Computed values

Q: What does r2SCAN+SOC give for Cu substituting for Mg in Mg2Hf2Ti (space group I4/mmm) (1 in 10)?
A: The average DOS within approximately ±0.4 eV of the Fermi level is 0.758 states/eV per atom.

Task: estimate the r2SCAN+SOC result for Pd-site Zn (site 3 of 4) in rhombohedral Pd20Te7 (space group R-3, rhombohedral) (site fraction 1/20).
Answer: average DOS within approximately ±0.4 eV of the Fermi level 0.421 states/eV per atom

Q: What does AM05 give for orthorhombic YAu3 (space group Pmmn, orthorhombic) (remark: doubtful: it includes the strain energy of another functional's geometry)?
A: The ΔHf is -0.70 eV/atom.

Q: What does PET-OMAD-S (machine-learned potential) give for the (010) surface of Pt5PdGe2Si (space group Amm2) (5.7 Å film)?
A: The surface energy per unit area is 1.48 J/m2.

Task: estimate the DFT-LDA result for a neutral Pt monovacancy (next to 1 As, 7 Cu and 4 Pt) in orthorhombic Pt6Cu5As (space group Immm, orthorhombic) (36-site supercell, all Δμ = 0 relative to the elemental phases) (remark: doubtful: it includes the strain energy of another functional's geometry).
Answer: energy of formation 2.02 eV

Q: What does PET-OMat-S (machine-learned potential) give for monoclinic Sc4Ni4Ga3Si (space group P2/m, monoclinic)?
A: The bulk modulus is 112 GPa.

Task: estimate the DFT-LDA result for Fe6CoNi (space group P4/mmm).
Answer: magnetic moment per atom 2.07 μB per atom

Task: estimate the HSE result for a neutral As monovacancy in trigonal Zr4Sb2AsP (space group P-3m1, trigonal) (32-site supercell, all Δμ = 0 relative to the elemental phases) (remark: doubtful: it includes the strain energy of another functional's geometry).
Answer: energy of formation 4.72 eV